scandium bismuth iron oxide ScBi2FeO6 (space group R3)
functional: mBJ
total magnetic moment per atom: 0.5 μB per atom

CrVO4-type PVO4 (space group Cmcm), [100] axis strained uniaxially by -2.4%
functional: DFT (PBE)
remark: not the ground state
d_max from V to its first coordination shell: 2.100 Å
strain averaged over the two transverse directions: 0.995 %

LaScIn2O6 (space group R32)
functional: DFT (PBEsol)
hole effective mass m_h* harmonically averaged over directions: 1.404 m₀

FeSn2 (space group I4/mcm), no spin
functional: WC
remark: doubtful: it includes the strain energy of another functional's geometry
energy difference E − E(FM start): 183.0 meV per Fe atom